* BaAu2Sn [R-3m]: r²SCAN unit-cell parameter a 4.785 Å, unit-cell parameter c 16.91 Å, ρ 9.656 g/cm³, nearest-neighbor distance averaged over all atoms 3.008 Å, minimum nearest-neighbour distance 2.850 Å
* orthorhombic Al2InSb3(010) [Imm2], thickness t = 13.3 Å: HSE03 EA 3.99 eV
* monoclinic Bi2Pd2SeTe [P2_1]: GGA-PBEsol cell volume per atom 23.3 Å3/atom
* monoclinic BiCa4N2SbZn2 [Pm]: MACE-MPA-0 (machine-learned potential) incompressibility 50 GPa